Computed values

Q: What does vdW-DF-cx give for arsenic on the chromium site in A15 trichromium silicide (1 in 24)?
A: The mean density of states in a window of roughly ±0.4 eV centred on E_F is 0.743 states/eV per atom.

Q: What does DFT (r2SCAN) give for copper on the gold site (next to 11 Au, 1 Pt and 1 Sr) in triclinic Au11PtSr (P-1) (1 in 22)?
A: The mean density of states in a window of roughly ±0.4 eV centred on E_F is 0.269 states/eV per atom.